| Formula | Symmetry | Method | Remark | Result |
|---|---|---|---|---|
| zinc titanium nitride | R-3m | r2SCAN | - | net moment 0.00 μB/atom |
| MnV5Te6 | P-31m | r2SCAN+rVV10 | the magnetic order is undecided | largest atomic moment 4.38 μB; magnetisation 0.08 T; lead of parallel spins over the best other order -132 meV per magnetic atom |
| AlMoSiO5 | Pmc2_1 | r2SCAN | - | density 4.07 g/cm³; energy above competing phases 93 meV/atom; cohesive energy 6.18 eV/atom |
| SrMg4O5 | P21/m | r2SCAN | - | energy of formation -2.86 eV/atom |
| TiV3Pd8 | Pmmm | r2SCAN | - | bulk modulus 178 GPa |
| Tl5Si2 | R-3m | r2SCAN | - | energy of formation 0.34 eV/atom |
| Fe3AlF12 | C2 | a test of r2SCAN+U's magnetic order (no splitting calculated) | not an altermagnet | mean altermagnetic splitting in HSE06 0.000 eV |
| KAl5P4Te2 | I-4m2 | r2SCAN | - | theoretical band gap 0.70 eV |
| MgCd2FeSn2O8 | P2221 | r2SCAN+U | - | energy of formation -1.89 eV/atom |
| ScNiZn3Bi4 | P6_3/mmc | r2SCAN+rVV10 | - | energy of formation -0.06 eV/atom |
| Y8MnFe4Sc2GaO24 | Cc | r2SCAN | - | volume 11.4 Å³/atom |
| Ho3Co11B4 | P6/mmm | r2SCAN | - | energy of formation -0.31 eV/atom |